Simulation summary

r²SCAN predicts that the I1 stacking fault on (0001) in AlN (P63mc) (repeated every 47 Å) (remark: not checked against measurements) has a computed bandgap narrowing of 0.051 eV, a valence band maximum relative to that of the perfect crystal of 0.012 eV and a ΔEc relative to the perfect crystal (positive = higher in energy) of -0.039 eV.
r²SCAN gives V3GeC (Cmcm) (r2SCAN structure, axes a < c < b) a ρ₀λ product along a (constant mean free path approximation) of 22.4 ×10⁻¹⁶ Ω m², a ρ₀λ product along b (constant mean free path approximation) of 19.8 ×10⁻¹⁶ Ω m², a ρλ along the c axis at constant λ of 9.71 ×10⁻¹⁶ Ω m² and a constant-mean-free-path ρλ (harmonic mean over the three principal axes) of 15.1 ×10⁻¹⁶ Ω m².
scalar-relativistic PBE0 gives an isolated system of one neutral arsenic atom and one neutral cadmium atom (lowest state found, E(AB) − E(A) − E(B)) (remark: not checked against measurements) an interatomic potential energy U(r) at r = 1.3 Å of 45.60 eV, an interatomic potential energy U(r) at r = 1.4 Å of 29.66 eV, an interatomic potential energy U(r) at r = 1.5 Å of 19.37 eV, an interatomic potential energy U(r) at r = 1.6 Å of 12.62 eV, an interatomic potential energy U(r) at r = 1.8 Å of 5.163 eV and an interatomic potential energy U(r) at r = 2 Å of 1.907 eV.
optB88-vdW//rev-vdW-DF2 predicts that SiH₂Cl adsorbed on the Cu(111) surface (remark: the same calculation in rev-vdW-DF2 missed its lab check) has a ΔEf (vs. SiH₄(g), HCl(g), H₂(g)) of -1.34 eV.
GGA-PBEsol predicts that the band of the Si-O stretch of OH bonded to Si (mixed with the bend of OH bonded to Si; motion of the slab's own bonds; one mode per cell) on amorphous SiO₂ with 2.1 OSiMe3/nm² and 2.1 OH/nm² (cell area 1.5 nm²) (remark: one small patch, and a learned potential made the glass) has an average interatomic distance in the bonds that stretch of 1.633 Å.
PBEsol ΔSCF on HSE06 geometries predicts that a Si atom (bonded to 4 O at 1.60 to 1.67 Å; 4.3 Å from the defect's centre; 1.1 Å into the amorphous SiO2 from the interface) at an O vacancy with added N (charge +3; spin moment 2 μB; 0.2 Å into the amorphous InGaZnO4 from the interface) in a stack of SiO₂ on InGaZnO₄ (both amorphous) (remark: atoms' shifts narrowly missed their lab check; one small model of the interface; includes a wider rearrangement of the stack; atoms move off their sites; the frozen core made Si's shifts 12% too large in test molecules) has a ΔE_init(Si 2p) relative to the mean binding energy inside defect-free a-SiO₂ of 1.18 eV and a final-state term in ΔEB(Si 2p), taking the interior mean of the defect-free amorphous SiO₂ as zero of -0.45 eV.
dielectric-dependent range-separated hybrid r2SCAN gives interstitial Hf inside the layer in free-standing monolayer 1T-HfSe2 (remark: a further charge may be stable) a lowest-energy charge state for a mid-gap Fermi level of 2 e, a highest thermodynamically stable charge state of 2 e and a minimum stable charge state of 0.00 e.
ωB97M-V//r2SCAN+rVV10 predicts that NEt3 adsorbed on amorphous HfO2 with 6.7 OH per nm² (coverage 0.84 × 10¹⁴ cm⁻², molecular state) (remark: not checked against measurements; one small patch, and a learned potential made the glass) has an adsorption energy E_ads (negative = exothermic) of -1.24 eV.